Formula & Space group & Functional & Remark & Result \\
\hline
LiZrRuP & F4̄3m & SevenNet-0+D3(BJ) (machine-learned potential) & without LO-TO splitting & highest Γ-point phonon frequency 391 cm⁻¹ \\
EuZnSi & P63/mmc & HSE06 & - & formation enthalpy -0.49 eV atom⁻¹ \\